Computed values

Ag3 Ge1 Te4 (space group I-42m, tetragonal) by r2SCAN+rVV10 => density 6.17 g/cm3, formation energy with respect to competing phases 26 meV per atom, cohesive energy 2.99 eV/atom, DOS(EF) 0.59 per eV per atom